{"compound": "WRuO4", "space_group": "Cmmm", "method": "DFT (PBEsol)", "bulk modulus [GPa]": 280}
{"compound": "NiPt3As8", "space_group": "R-3", "method": "PET-OMat-S (machine-learned potential)", "transverse speed of sound in a polycrystal [km/s]": 2.694, "elastic Debye temperature [K]": 340.8}